First-principles data

GeSb$_2$Te$_4$ (R-3m), neutral V$_\text{Sb}$ center, relative to the pure elements, supercell of 28 atoms
functional: LDA
remark: doubtful: it includes the strain energy of another functional's geometry
formation energy: 1.07 eV

AlB2N2P (Imm2), neutral P vacancy, 30-atom cell, from the pure elements
functional: MACE-MPA-0 (machine-learned potential)
formation energy: 0.95 eV

AgInSTe (R3m), neutral Ag-on-Te antisite, 28-atom cell, from the pure elements
functional: PBEsol
formation energy: 0.89 eV

Ta$_3$Ti$_2$C$_5$ (C2/m), neutral V$_\text{Ta}$ center (site 1 of 2), relative to the pure elements, supercell of 30 atoms
functional: PBEsol
formation energy: 6.24 eV

rhombohedral LaGaO$_3$ (R-3c), neutral Ga$_\text{La}$ center, relative to the pure elements, supercell of 30 atoms
functional: PBE
remark: doubtful: it includes the strain energy of another functional's geometry
formation energy: 5.51 eV

SnSi3 (R-3m), neutral Si vacancy (next to 1 Si and 3 Sn), 32-atom cell, Sn-rich
functional: WC
remark: doubtful: it includes the strain energy of another functional's geometry
formation energy: 1.25 eV

SiGe (Cm), neutral Si$_\text{Ge}$ center (site 1 of 6), silicon-rich, 36 atoms/cell
functional: optB86b-vdW
remark: doubtful: it includes the strain energy of another functional's geometry
formation energy: 0.27 eV

Ba$_3$AlAs$_3$ (Cmce), neutral Li$_\text{i}$ center, relative to the pure elements, supercell of 28 atoms
functional: PBE
formation energy: 0.41 eV

SrAlSi (P-6m2), neutral V$_\text{Sr}$ center, relative to the pure elements, supercell of 24 atoms
functional: PET-OMat-S (machine-learned potential)
formation energy: 2.44 eV

YCoGa5 (P4/mmm), neutral Ga-on-Y antisite, 28-atom cell, from the pure elements
functional: LDA
remark: doubtful: it includes the strain energy of another functional's geometry
formation energy: 3.84 eV

Hf9Zr (P-6m2), neutral Zr vacancy, 40-atom cell, Zr-rich
functional: LDA
remark: doubtful: it includes the strain energy of another functional's geometry
formation energy: 2.48 eV

GeSiC2 (P3m1), neutral C vacancy (next to 4 Ge), under -1% of biaxial strain in the (0001) plane, 32-atom cell, from the pure elements
functional: LDA
remark: doubtful: it includes the strain energy of another functional's geometry
formation energy: 1.81 eV

BaPbF$_6$ (R-3m), neutral Pb$_\text{i}$ center, in-plane strain: +1.6% biaxial, plane: (0001), cell size: 24 atoms, μ$_i$ = μ$_i$(pure element)
functional: PBE
formation energy: -2.02 eV

WZrS$_4$ (P-6m2), neutral V$_\text{W}$ center, relative to the pure elements, supercell of 24 atoms
functional: vdW-DF
remark: doubtful: it includes the strain energy of another functional's geometry
formation energy: 5.18 eV

AuCu3-type MgPd$_3$, neutral V$_\text{Pd}$ center, palladium-rich, 32 atoms/cell
functional: PET-OMat-S (machine-learned potential)
formation energy: 1.27 eV

Ga$_2$AlP$_2$Sb (Imm2), neutral V$_\text{Ga}$ center (next to 4 P), 30-atom supercell at -2.25% (001) epitaxial strain ({001} in tetragonal indexing), pure-element chemical potentials
functional: r2SCAN+SOC
remark: doubtful: it includes the strain energy of another functional's geometry
formation energy: 3.58 eV

VTaNbC3 (P3m1), neutral Nb vacancy, 24-atom cell, from the pure elements
functional: PET-MAD-S 1.6 (machine-learned potential)
formation energy: 4.52 eV

Hf$_2$Al$_3$ (Fdd2), neutral V$_\text{Al}$ center (11-fold site), hafnium-rich, 30 atoms/cell
functional: PBEsol
formation energy: 1.80 eV

Sn2GeSi3N8 (Pm), neutral H interstitial, 28-atom cell, from the pure elements
functional: PET-OMat-S (machine-learned potential)
formation energy: 0.19 eV

gamma-Ge3N4 (Fd-3m), neutral N vacancy, 28-atom cell, Ge-rich
functional: PBEsol
formation energy: 2.20 eV

willemite-II Si$_3$N$_4$, neutral V$_\text{N}$ center, silicon-rich, 28 atoms/cell
functional: MACE-MPA-0+D3(BJ) (machine-learned potential)
formation energy: 2.55 eV

W$_3$MoSe$_4$Te$_4$ (Cm), neutral Se$_\text{i}$ center, relative to the pure elements, supercell of 24 atoms
functional: PET-OMat-S+D3(BJ) (machine-learned potential)
formation energy: 2.87 eV

Bi$_6$Te$_5$Se (P3m1), neutral V$_\text{Bi}$ center (site 6 of 6), relative to the pure elements, supercell of 36 atoms
functional: PBE+D3(BJ)
formation energy: 1.59 eV

rock salt AlAs, neutral V$_\text{Al}$ center, aluminum-rich, 54 atoms/cell
functional: PBEsol
remark: doubtful
formation energy: 1.58 eV